Formula  System  Functional  Remark  Result
low-density a-InGaZnO4 (ρ = 5.24 g/cm³)  In atom (bonded to 5 O at 2.09 to 2.20 Å), defect-free, quenched sample 5  r²SCAN with semicore states  such values missed their lab check, which had only other elements; a learned potential made the glass  quadrupole coupling C_Q of ¹¹⁵In -246 MHz
H substituting for O in an orthorhombic Hf0.5Zr0.5O2 stack between TiN(111) electrodes with 5.6 nm⁻² excess O  1.2 Å from the electrode's outer plane at interface 2, at a site bonded to 3 Ti + 1 Zr, 6.3×10¹³ per cm²  r2SCAN  one site in one model  number of Bader electrons that the electrode gains from the defect 0.35; length of the H atom's shortest bond, to Ti 2.04 Å; Bader charge of the H atom -0.78 e
rutile GeO2  Ge vacancy, charge -1, spin 1/2, about Cs symmetry, nucleus: O with 1 O at 1.33 Å, part of the defect and with the most spin  r²SCAN on HSE06 geometries  the state is in doubt  quadrupole coupling eQVzz/h of ¹⁷O 19.5 MHz; net spin on the atom (in its Voronoi cell) 0.721 electrons
gas-phase EI fragmentation CaF2 + e⁻ → [CaF]⁺ + F + 2e⁻  -  r²SCAN-D4//ωB97X-D3(BJ)  not checked against measurements  thermochemical threshold energy at 0 K 11.71 eV